DFT results

Crystal  Space group  Functional  Result
Ba2Ag2FeO2Se2  I4/mmm  PBEsol  volume 19.4 Å³/atom
ZrBeSi  I41md  r2SCAN  shear modulus 120.2 GPa; Young's modulus 282 GPa